| crystal | system | method | remark | result |
|---|---|---|---|---|
| densified glassy SiO2 | one NH3 molecule, at one cell's lowest site, centred 1.84 Å from the nearest atom of the undisturbed glass, closest contact H to O 1.84 Å | r²SCAN+rVV10 | not checked against measurements; the glass is a bond-switching model | incorporation energy E_inc (free-gas reference, negative means bound) -0.63 eV; ZPE term in the dissolution energy 0.18 eV |
| low-density non-crystalline InGaZnO4 (mass density 5.53 g/cm³) | O atom (neighbours Ga at 1.85 Å (which has 5 O), Ga at 1.87 Å (4 O), In at 2.19 Å (5 O)), defect-free, quenched sample 5 | LAK ΔSCF on r²SCAN geometries | not checked against measurements; a learned potential made the glass | ΔEB(O 1s) with respect to the pristine-film O average -0.18 eV |